a mean-field microkinetic model on RPBE//rev-vdW-DF2 (worse than guessing on published processes) predicts that thermal atomic layer deposition of W on W(110) from WCl$_{6}$ and H$_{2}$, with WCl$_{6}$ dosed first (doses: 10 Pa for 2 s then 100 Pa for 10 s, with 5 s purges) (remark: this model missed its lab check; depends on steps whose barriers are unknown; no growth of W, with solid WCl2 favoured; that may be false, as this functional puts deposition too far uphill) has a net GPC (W, 100 °C) of 0.00 atoms/nm².